Simulation summary

According to DFT-r2SCAN, monoclinic Ti2Ni2IrPtGa2 [Pm] has an E_form of -0.71 eV atom⁻¹.

According to DFT-HSE06, YCu2F8 [I422] has a maximum absolute local magnetic moment on Cu (atomic-sphere integration) of 0.82 μ_B.

At the DFT-r2SCAN level, the 197Au Mössbauer spectrum of orthorhombic Ba5Ag2AuO [Cmc2_1] shows a quadrupole splitting (QS) at the Au site of -1.20 mm/s, an Au-site V_zz of -11.1 ×10²¹ V/m² and a (V_xx − V_yy)/V_zz at the Au site of 0.30.

According to r2SCAN+rVV10, the 193Ir Mössbauer spectrum of La6Ir2Te3Se [C2/m] has a quadrupole splitting (QS) at the Ir site of 2.42 mm/s, an Ir-site V_zz of 15.0 ×10²¹ V/m² and a (V_xx − V_yy)/V_zz at the Ir site of 0.51.

According to DFT-r2SCAN, pyrochlore cadmium osmate has an Os-site V_zz of -2.28 ×10²¹ V/m², a (V_xx − V_yy)/V_zz at the Os site of 0.21, an Os quadrupolar coupling constant C_Q (absolute value) of 47.4 MHz and a highest ν_NQR(Os) of 23.9 MHz.

According to r2SCAN+rVV10, AuSn(0001) on NbGe2(0001) (remark: the work of separation and contact potential missed their lab checks) has a separation work of 1.86 J/m2 and a Φ(AuSn) − Φ(NbGe2) of -0.27 eV.

At the r2SCAN + SOC level, trigonal AgScS2 [P-3m1] (remark: The undoped crystal's own electrons and holes change the coefficient by 10 μV/K or more up to 10¹⁸ per cm³ at 900 K, and the second set's often at heavier doping and lower temperature too. Those values hang on the gap, and on giving electrons and holes the same relaxation time. r2SCAN usually makes a gap too narrow. HSE06 gives these bands a gap of 1.91 eV) shows an intrinsic Seebeck coefficient at 600 K with DOS scattering of 68 μV K⁻¹ and an intrinsic Seebeck coefficient at 900 K with DOS scattering of -59 μV K⁻¹.

According to DFT-r2SCAN, tetragonal Cu2HgO4 [I4_1/amd] has a Hg quadrupolar coupling constant C_Q (absolute value) of 191 MHz and a highest ν_NQR(Hg) of 95.5 MHz.

At the DFT-r2SCAN level, the 193Ir Mössbauer spectrum of hexagonal Ba3LuRuIrO9 [P6_3mc] shows a quadrupole splitting (QS) at the Ir site of 5.95 mm/s, an Ir-site V_zz of 38.5 ×10²¹ V/m² and a (V_xx − V_yy)/V_zz at the Ir site of 0.10.

According to DFT-r2SCAN, rhombohedral Sr3CaIrO6 [R-3c] has an absolute local spin moment on Ir including SOC of 0.10 μ_B and a total spin moment M_spin with spin–orbit coupling (SOC) of 0.18 μB per formula unit.

According to r2SCAN + SOC, tetragonal SrLaY2Fe [P4/mmm] has an orbital moment μ_L of Y for spins parallel to the c axis of -0.012 μ_B, an orbital moment μ_L of Fe for spins parallel to the c axis of 0.043 μ_B, an Y orbital magnetic moment (spin quantization axis along a) of -0.009 μ_B and a Fe orbital magnetic moment (spin quantization axis along a) of 0.040 μ_B.

According to r2SCAN + SOC, La2Mn2Zn15 [R-3m] has an orbital moment μ_L of Mn for spins parallel to the c axis of 0.004 μ_B and a Mn orbital magnetic moment (spin quantization axis along a) of 0.002 μ_B.

According to r2SCAN+rVV10 with HSE06 band edges, PbS(100) on a Li3NbO4(100) substrate (remark: this method missed its lab check) has a conduction band discontinuity ΔE_c (positive if higher in PbS) of -2.45 eV.

According to DFT-r2SCAN, orthorhombic ScPtAlSi [Cmc2_1] has a (V_xx − V_yy)/V_zz at the Si site of 0.32.

At the r2SCAN+rVV10 level, monoclinic ordered CdGeAs1.5P0.5 [C2] shows a root-mean-square displacement of Cd along one axis at 298 K of 0.124 Å, a root-mean-square displacement of Ge along one axis at 298 K of 0.093 Å, a root-mean-square displacement of As along one axis at 298 K of 0.099 Å and a root-mean-square displacement of P along one axis at 298 K of 0.098 Å.

According to DFT-r2SCAN, orthorhombic V3Rh2Pt [Imma] has a Pt-site V_zz of 2.65 ×10²¹ V/m² and a (V_xx − V_yy)/V_zz at the Pt site of 0.58.